{"compound": "Pd-Cu-Au-In compound PdCu2Au3In3", "space_group": "P-62m", "method": "r²SCAN", "mean Bader charge on palladium atoms [e]": -0.58, "mean Bader charge on copper atoms [e]": 0.13, "mean Bader charge on gold atoms [e]": -0.58, "mean Bader charge on indium atoms [e]": 0.69}